First-principles data

CdNb2O6 (Amm2) | PBEsol | volume 19 Å³ per atom
orthorhombic AlZn<sub>5</sub>Cu<sub>6</sub> (Cmmm, no. 65) | r2SCAN | volume 13 Å³ per atom
hexagonal LiNa<sub>3</sub>C<sub>2</sub>O<sub>6</sub> (P-6m2, no. 187) | SevenNet-l3i5+D3(BJ) (machine-learned potential) | volume 12 Å³ per atom
cubic Pb<sub>4</sub>IrCo<sub>3</sub>Nb<sub>4</sub> (P-43m, no. 215) | SevenNet-0 (machine-learned potential) | volume 19 Å³ per atom